Computed values

[harmonic transition-state theory on optB88-vdW//rev-vdW-DF2] reaction (CH3)2NNH2* → N(CH3)2* + NH2* on Rh(111) precovered with 1.3 hfac per nm², 1.57 nm² cell, hfac: hexafluoroacetylacetonate (remark: the same calculation in rev-vdW-DF2 missed its lab check on clean surfaces' barriers; any barrier to entering the layer is left out; may be too fast, as any rise to the separated fragments isn't counted): log10 of the reaction probability per collision from the gas (300 °C, if the layer doesn't block it) = 0.0